Task: estimate the G0W0 from r2SCAN result for orthorhombic V$_2$SrO$_5$ (Pmmn) (start: r²SCAN).
Answer: band gap by G0W0 from r2SCAN 2.55 eV, least direct gap within one spin by G0W0 from r2SCAN 2.60 eV, splitting of the conduction edge between the spins by G0W0 from r2SCAN 0.00 eV and splitting of the valence edge between the spins by G0W0 from r2SCAN 0.00 eV

Q: What does G0W0 from r2SCAN give for orthorhombic RhFeZnO$_4$ (Imma) (start: r²SCAN)?
A: The band gap by G0W0 from r2SCAN is 1.93 eV, the least direct gap within one spin by G0W0 from r2SCAN is 1.94 eV, the splitting of the conduction edge between the spins by G0W0 from r2SCAN is 0.00 eV and the splitting of the valence edge between the spins by G0W0 from r2SCAN is 0.00 eV.